formula	case	theory	remark	result
ZrSSe/HfSe₂ heterobilayer (ZrSSe on top, Se-Zr-S from the bottom) with the top layer slid 1/6 of the long cell diagonal from AbC CbA stacking	in-plane positions lettered from the bottom up, anions as capitals, layers strained to match, AbC AcB corresponds to 1/3	r2SCAN+rVV10	not checked against measurements	E_tot − E_tot(AbC AcB stacking) 41.33 meV per unit cell; interlayer distance between facing atomic planes 3.485 Å; electrostatic potential of the top vacuum region relative to the bottom one 60.1 mV
ZrSe₂ under ZrSSe (S-Zr-Se from the bottom), AbC BaC-stacked bilayer	site letters run upward, cations lowercase and anions uppercase, layers constrained to equal in-plane lattice constants	rev-vdW-DF2	not checked against measurements; sensitive to the choice of valence shells	E_tot − E_tot(AbC AcB stacking) -0.58 meV per unit cell; interlayer distance between facing atomic planes 3.040 Å